{"compound": "GeIr3PtSi3", "space_group": "#6", "method": "MACE-MPA-0 (machine-learned potential)", "K_0 [GPa]": 202}
{"compound": "ordered NaIn0.5Ga0.5", "space_group": "#216", "method": "DFT-PBE", "formation enthalpy [eV per atom]": -0.09}
{"compound": "O6Pb2TiZr", "space_group": "#123", "method": "DFT-PBE", "remark": "doubtful", "harmonic mean of the directional hole effective masses [m0]": 0.465}
{"compound": "Mg4P2Se", "space_group": "#123", "method": "LDA (VWN)", "near-Fermi-level density of states (DOS, window half-width ≈ 0.2 eV) [states/eV per atom]": 0.425}
{"compound": "InGa7Se7S", "space_group": "P3m1", "system": "+2% uniaxial strain along [11-20], other dimensions held", "method": "PBE0@PBE", "calculated smallest direct gap [eV]": 1.897}
{"compound": "KBaSnNbO6", "space_group": "F-43m", "method": "DFT-PBEsol", "electron band mass [m0]": 0.37}
{"compound": "In2NP", "space_group": "#187", "method": "DFT-PBE", "remark": "doubtful", "near-Fermi-level density of states (DOS, window half-width ≈ 0.2 eV) [states/eV per atom]": 0.185}
{"compound": "ordered W0.5Mo0.5S2", "system": "sheet, +1.5% in-plane uniaxial strain perpendicular to the shortest lattice vector", "method": "Stillinger-Weber (force field)", "lowest zone-centre optic mode frequency (negative when imaginary) [cm⁻¹]": 140.4}